Calculated properties

La2AgSi3 (111) surface (Fmmm, no. 69)
functional: RPBE
remark: on (111), next to La and Si, at a higher saddle than the lowest, with the bond at 1.30 Å
RPBE transition-state energy for N2 dissociation: 0.93 eV